{"compound": "cubic ScAl", "space_group": "Pm-3m, No. 221", "system": "interstitial Ar (Ar_i) diffusion", "method": "RPBE on rescaled r2SCAN geometries", "remark": "not checked against measurements; the whole cell distorts at a saddle, so it may depend much on the cell's size", "migration barrier for diffusion in three dimensions (without zero-point energy) [eV]": 0.49, "migration barrier for diffusion in three dimensions (with zero-point energy from r2SCAN) [eV]": 0.49}